Computed values

* Rb2K6Au2O (rubidium potassium gold oxide) (P-31m, no. 162): DFT (r2SCAN) principal component of the electric field gradient at the rubidium site 0.63 ×10²¹ V/m², Rb quadrupolar asymmetry parameter ηQ 0.00, Rb quadrupolar coupling magnitude 2.03 MHz, highest ν_NQR(Rb) 1.02 MHz, principal component of the electric field gradient at the potassium site -3.33 ×10²¹ V/m², K quadrupolar asymmetry parameter ηQ 0.08